Crystal; Case; Method; Remark; Kinetic isotope effect on the forward rate, hydrogen over deuterium (at 125 °C); Kinetic isotope effect on the forward rate, hydrogen over deuterium (at 400 °C); Kinetic isotope effect on the reverse rate, hydrogen over deuterium (at 125 °C); Kinetic isotope effect on the reverse rate, hydrogen over deuterium (at 400 °C)
SiO2 on pseudomorphic Si0.75Ge0.25(001) with the in-plane lattice constant of Si; Si dangling bond (backed by two Si and one Ge, a centre of the Pb family) near the interface, 0.9 Å into the Si0.75Ge0.25 from interface 1, total charge 0, reaction: Si-H + H′2 → Si-H′ + HH′; r2SCAN + harmonic transition-state theory; "one path at one site in one model; only H's modes are counted; no tunnelling; the same calculation in HSE06 missed its lab check"; 2.5; 2.2; 2.6; 2.2